{"compound": "α-tantalum hemicarbide", "space_group": "P-3m1, trigonal", "system": "Ir(Ta) defect, Ir doping level: 16.7%", "method": "HSE06", "D(E) averaged from about 0.4 eV below to about 0.4 eV above EF [states/eV per atom]": 0.357}